Calculated properties

amorphous In-Ga-Zn oxide (In:Ga:Zn = 2:1:2), O atom (bonded to 2 In, 1 Ga and 1 Zn; 3.04 Å from the defect) at interstitial H (charge -1; as H on metal; nearest metals Zn at 1.6 Å, Ga at 1.8 Å, In at 3.0 Å, Zn at 3.5 Å and In at 3.5 Å) by LAK on r²SCAN geometries (remark: such values missed their lab check; a learned potential made the glass; usually not the lowest form at this charge; includes a lasting rearrangement of the glass) -> ¹⁷O quadrupolar coupling constant C_Q 3.11 MHz
an isolated pair of neutral S and Tc atoms, lowest electronic state found, head-on collision, by centre-of-mass energy by scalar-relativistic r²SCAN (remark: not checked against measurements; r2SCAN's free Tc atom has a configuration that isn't the lowest in CCSD(T)) -> minimum internuclear distance at a collision energy of 1 eV 1.633 angstrom, minimum internuclear distance at a collision energy of 3 eV 1.576 angstrom, minimum internuclear distance at a collision energy of 10 eV 1.441 angstrom, minimum internuclear distance at a collision energy of 30 eV 1.256 angstrom, minimum internuclear distance at a collision energy of 100 eV 1.010 angstrom
O₂ on the (101) surface of α-cristobalite SiO₂ carrying 4.9 Si–CH₃ groups per nm², coverage 0.61 per nm², reacted: CH3O2 (with CH3 from the surface, on Si) by ωB97M-V//r²SCAN+rVV10 (remark: not checked against measurements; other products may be lower) -> ΔE_ads, reactive, from the gas phase (exothermic < 0) -1.81 eV
hexagonal GaN, interstitial O, net magnetization 1 μB (q = -1), 0 μB (q = -2), metastable geometry for q = -2 by HISS (remark: one charge is never the lowest (negative U); such values missed their lab check) -> Franck–Condon shift dFC in charge state -1, from the geometry of charge state -2 1.33 eV, Huang–Rhys factor in charge state -1, starting from the geometry of charge state -2 34, effective phonon energy at charge -1, -1/-2 configuration coordinate 36 meV, Franck–Condon shift dFC in charge state -2, from the geometry of charge state -1 1.56 eV, Huang–Rhys factor in charge state -2, starting from the geometry of charge state -1 39, effective phonon energy at charge -2, -1/-2 configuration coordinate 37 meV
gas-phase oxidative-addition pathway from Ru(C₆H₆) + SiH₂Cl₂ to Ru(SiH₂Cl)(C₆H₆)Cl by CCSD(T)//ωB97X-D3(BJ) (ωB97X-V for some structures) (remark: the same calculation in ωB97M-V missed its lab check on transition metals' reaction enthalpies) -> ΔHr(T = 298 K) -212.8 kJ/mol
the gas-phase reaction TeMe2 + H2O → TeMe(OH) + CH4 by PBE0-D3(BJ) (remark: not checked against measurements) -> 298 K reaction enthalpy 18.1 kJ/mol, reaction entropy at 298 K and 1 bar -1 J/(mol K)
Al(NMe2)3 adsorbed on bare anatase TiO2(101), molecular adsorption, coverage 0.86 nm⁻² by r²SCAN+rVV10 (remark: the gap nearly closes, so it's sensitive to the cell and method; at best metastable, as a reacted form is lower in r2SCAN+rVV10) -> net Bader charge of the adsorbate 0.60 e, VL shift upon adsorption -0.63 eV
Sn-doped rutile TiO₂ (1 Sn replacing Ti in 8 formula units), (110) epilayer, biaxial strain +2%, SG Cm by PBEsol (remark: not checked against measurements) -> wavenumber of the lowest-lying optic mode at the Brillouin-zone centre (24-atom cell, no LO–TO splitting) 60 cm⁻¹, frequency of the highest zone-center optical mode (24 atoms per cell, no LO/TO splitting) 783 cm⁻¹